L-SbOF
functional: rev-vdW-DF2
formation energy: -1.86 eV per atom

Y4N2S3 [R-3m]
functional: DFT-r2SCAN
formation energy: -2.00 eV per atom